Computed values

[SevenNet-0 (machine-learned potential)] hexagonal MoN (P63/mmc): E_f = -0.44 eV per atom; vs experiment: MoN (phase not stated): formation enthalpy = -70 kJ/mol, or -0.363 eV/atom